Computed values

At the BLYP level, K5AuI2Br2 (Cm) (remark: doubtful: it includes the strain energy of another functional's geometry) shows an energy of mixing from K5AuI4 and K5AuBr4 in the C2/m structure of 4.907 meV/atom.